Simulation summary

Sc7BBr12 [R-3]
functional: r²SCAN+rVV10 shifted to the HSE06 gap
long-wavelength index of refraction: 2.97
ε_∞: 8.83
index of refraction at 589 nm: 2.91
long-wavelength refractive-index anisotropy: 0.693
589 nm birefringence: 1.600
direct absorption onset at α = 1 μm⁻¹: 0.85 eV

RbNaMgBr4 [P21/m, No. 11]
functional: r²SCAN+rVV10 shifted to the HSE06 gap
long-wavelength index of refraction: 1.68
ε_∞: 2.81
index of refraction at 589 nm: 1.70
long-wavelength refractive-index anisotropy: 0.011
589 nm birefringence: 0.011
Abbe coefficient: 37

ZnAs2 [P43212, No. 96]
functional: r²SCAN shifted to the HSE06 gap
long-wavelength index of refraction: 3.19
ε_∞: 10.2
index of refraction at 589 nm: 3.94
long-wavelength refractive-index anisotropy: 0.070
589 nm birefringence: 0.286
direct absorption onset at α = 1 μm⁻¹: 1.93 eV

BiIn2S4 [P4/nnc, No. 126]
functional: r²SCAN+rVV10 shifted to the HSE06 gap
long-wavelength index of refraction: 2.62
ε_∞: 6.87
index of refraction at 589 nm: 2.86
long-wavelength refractive-index anisotropy: 0.013
589 nm birefringence: 0.048
Abbe coefficient: 7.9

C13H14N3O4P [C2, No. 5]
functional: r²SCAN+rVV10 shifted to the HSE06 gap
long-wavelength index of refraction: 1.84
ε_∞: 3.37
index of refraction at 589 nm: 1.92
long-wavelength refractive-index anisotropy: 0.503
589 nm birefringence: 0.627
Abbe coefficient: 11

Cs2U3PuO12 [R-3m, No. 166]
functional: r²SCAN shifted to the HSE06 gap
long-wavelength index of refraction: 1.96
ε_∞: 3.83
index of refraction at 589 nm: 2.01
long-wavelength refractive-index anisotropy: 0.055
589 nm birefringence: 0.062
Abbe coefficient: 23

SrCu2GeSe4 [Pmn21, No. 31]
functional: r²SCAN+rVV10 shifted to the HSE06 gap
long-wavelength index of refraction: 2.73
ε_∞: 7.46
index of refraction at 589 nm: 3.24
long-wavelength refractive-index anisotropy: 0.122
589 nm birefringence: 0.317
direct absorption onset at α = 1 μm⁻¹: 1.81 eV

Ag3OsI2F6 [C2/m]
functional: r²SCAN shifted to the HSE06 gap
long-wavelength index of refraction: 1.98
ε_∞: 3.94
index of refraction at 589 nm: 2.19
long-wavelength refractive-index anisotropy: 0.108
589 nm birefringence: 0.199
direct absorption onset at α = 1 μm⁻¹: 2.03 eV

CsNa2Cd2Cl7 [I4/mmm, No. 139]
functional: r²SCAN+rVV10 shifted to the HSE06 gap
long-wavelength index of refraction: 1.75
ε_∞: 3.07
index of refraction at 589 nm: 1.78
long-wavelength refractive-index anisotropy: 0.001
589 nm birefringence: 0.003
Abbe coefficient: 33

C3H11ClNOP [P-1, No. 2]
functional: r²SCAN+rVV10 shifted to the HSE06 gap
long-wavelength index of refraction: 1.60
ε_∞: 2.55
index of refraction at 589 nm: 1.61
long-wavelength refractive-index anisotropy: 0.032
589 nm birefringence: 0.034
Abbe coefficient: 57

AuPO4 [I-4, No. 82]
functional: r²SCAN shifted to the HSE06 gap
long-wavelength index of refraction: 2.06
ε_∞: 4.25
index of refraction at 589 nm: 2.16
long-wavelength refractive-index anisotropy: 0.404
589 nm birefringence: 0.475
Abbe coefficient: 14

Mn2Sn3O8 [C2/m, No. 12]
functional: r²SCAN+U shifted to the HSE06 gap
long-wavelength index of refraction: 1.90
ε_∞: 3.62
index of refraction at 589 nm: 1.95
long-wavelength refractive-index anisotropy: 0.052
589 nm birefringence: 0.054
direct absorption onset at α = 1 μm⁻¹: 3.22 eV

K2LiBO3 [C2, No. 5]
functional: r²SCAN shifted to the HSE06 gap
long-wavelength index of refraction: 1.57
ε_∞: 2.47
index of refraction at 589 nm: 1.59
long-wavelength refractive-index anisotropy: 0.030
589 nm birefringence: 0.031
Abbe coefficient: 63

Na2RuO3 [C2/m]
functional: r²SCAN shifted to the HSE06 gap
long-wavelength index of refraction: 2.39
ε_∞: 5.72
index of refraction at 589 nm: 3.32
long-wavelength refractive-index anisotropy: 0.733
589 nm birefringence: 2.402
direct absorption onset at α = 1 μm⁻¹: 2.21 eV

Bi2(SO4)3 [P21/c, No. 14]
functional: r²SCAN shifted to the HSE06 gap
long-wavelength index of refraction: 1.76
ε_∞: 3.11
index of refraction at 589 nm: 1.79
long-wavelength refractive-index anisotropy: 0.016
589 nm birefringence: 0.017
Abbe coefficient: 38

LiBaYO3 [Cmcm, No. 63]
functional: r²SCAN shifted to the HSE06 gap
long-wavelength index of refraction: 1.89
ε_∞: 3.58
index of refraction at 589 nm: 1.92
long-wavelength refractive-index anisotropy: 0.044
589 nm birefringence: 0.047
Abbe coefficient: 41

CuGaTe4Cl4 [P21/c, No. 14]
functional: r²SCAN+rVV10 shifted to the HSE06 gap
long-wavelength index of refraction: 2.71
ε_∞: 7.36
index of refraction at 589 nm: 3.15
long-wavelength refractive-index anisotropy: 0.722
589 nm birefringence: 1.332
direct absorption onset at α = 1 μm⁻¹: 1.78 eV

K2Cd3Ge2S8 [C2, No. 5]
functional: r²SCAN+rVV10 shifted to the HSE06 gap
long-wavelength index of refraction: 2.23
ε_∞: 4.97
index of refraction at 589 nm: 2.34
long-wavelength refractive-index anisotropy: 0.157
589 nm birefringence: 0.175
Abbe coefficient: 15

RaYAgS3 [C2/m, No. 12]
functional: r²SCAN+rVV10 shifted to the HSE06 gap
long-wavelength index of refraction: 2.41
ε_∞: 5.79
index of refraction at 589 nm: 2.57
long-wavelength refractive-index anisotropy: 0.025
589 nm birefringence: 0.076
direct absorption onset at α = 1 μm⁻¹: 2.68 eV

Fr2RbMoF6 [Fm-3m, No. 225]
functional: r²SCAN+U shifted to the HSE06 gap
long-wavelength index of refraction: 1.59
ε_∞: 2.53
index of refraction at 589 nm: 1.61
Abbe coefficient: 63
direct absorption onset at α = 1 μm⁻¹: 6.85 eV
calculated E_onset − E_g: 3.17 eV

ordered CsBr0.8Cl0.2 [Immm, No. 71]
functional: r²SCAN+rVV10 shifted to the HSE06 gap
long-wavelength index of refraction: 1.61
ε_∞: 2.60
index of refraction at 589 nm: 1.64
long-wavelength refractive-index anisotropy: 0.001
589 nm birefringence: 0.001
Abbe coefficient: 39

Al2Te3 [Cc]
functional: r²SCAN+rVV10 shifted to the HSE06 gap
long-wavelength index of refraction: 2.71
ε_∞: 7.36
index of refraction at 589 nm: 3.00
long-wavelength refractive-index anisotropy: 0.013
589 nm birefringence: 0.061
direct absorption onset at α = 1 μm⁻¹: 2.55 eV

ordered Rb0.5K0.5InBr2 [P2/m, No. 10]
functional: r²SCAN+rVV10 shifted to the HSE06 gap
long-wavelength index of refraction: 1.94
ε_∞: 3.75
index of refraction at 589 nm: 2.02
long-wavelength refractive-index anisotropy: 0.002
589 nm birefringence: 0.005
Abbe coefficient: 15

YbNiO3 [P21/c]
functional: r²SCAN+U shifted to the HSE06 gap
long-wavelength index of refraction: 3.49
ε_∞: 12.2
index of refraction at 589 nm: 2.49
long-wavelength refractive-index anisotropy: 0.227
589 nm birefringence: 0.230
direct absorption onset at α = 1 μm⁻¹: 1.30 eV

RbNa2UBr6 [R3]
functional: r²SCAN+U shifted to the HSE06 gap
long-wavelength index of refraction: 1.73
ε_∞: 2.99
index of refraction at 589 nm: 1.77
long-wavelength refractive-index anisotropy: 0.001
589 nm birefringence: 0.001
Abbe coefficient: 20

Rb3TaPo2S2 [Fmm2, No. 42]
functional: r²SCAN shifted to the HSE06 gap with spin–orbit coupling
long-wavelength index of refraction: 2.21
ε_∞: 4.88
index of refraction at 589 nm: 2.59
long-wavelength refractive-index anisotropy: 0.222
589 nm birefringence: 0.651
direct absorption onset at α = 1 μm⁻¹: 1.91 eV

ordered RaTe0.5Se0.5 [R-3m, No. 166]
functional: r²SCAN+rVV10 shifted to the HSE06 gap
long-wavelength index of refraction: 2.23
ε_∞: 4.99
index of refraction at 589 nm: 2.39
long-wavelength refractive-index anisotropy: 0.007
589 nm birefringence: 0.004
Abbe coefficient: 8.9

K2PbZn2S4 [C2/m, No. 12]
functional: r²SCAN+rVV10 shifted to the HSE06 gap
long-wavelength index of refraction: 2.33
ε_∞: 5.41
index of refraction at 589 nm: 2.47
long-wavelength refractive-index anisotropy: 0.091
589 nm birefringence: 0.108
direct absorption onset at α = 1 μm⁻¹: 3.12 eV

ordered Rb0.5Na0.5LaBr4 [P2/m, No. 10]
functional: r²SCAN+rVV10 shifted to the HSE06 gap
long-wavelength index of refraction: 1.77
ε_∞: 3.13
index of refraction at 589 nm: 1.81
long-wavelength refractive-index anisotropy: 0.084
589 nm birefringence: 0.095
Abbe coefficient: 28

NaCa2TiCl8 [P2/m, No. 10]
functional: r²SCAN+U+rVV10 shifted to the HSE06 gap
long-wavelength index of refraction: 1.74
ε_∞: 3.02
index of refraction at 589 nm: 1.77
long-wavelength refractive-index anisotropy: 0.041
589 nm birefringence: 0.046
Abbe coefficient: 31

Dion–Jacobson phase CsSr2Nb3O10
functional: r²SCAN shifted to the HSE06 gap
long-wavelength index of refraction: 2.04
ε_∞: 4.15
index of refraction at 589 nm: 2.09
long-wavelength refractive-index anisotropy: 0.044
589 nm birefringence: 0.038
Abbe coefficient: 26

BiAmO2Cl2 [P4mm, No. 99]
functional: r²SCAN shifted to the HSE06 gap
long-wavelength index of refraction: 2.10
ε_∞: 4.42
index of refraction at 589 nm: 2.16
long-wavelength refractive-index anisotropy: 0.094
589 nm birefringence: 0.115
direct absorption onset at α = 1 μm⁻¹: 2.78 eV